r²SCAN+SOC gives Ba8AuN2 (C2/m) (remark: doubtful: it includes the strain energy of another functional's geometry) a formation energy per atom of -0.45 eV atom⁻¹.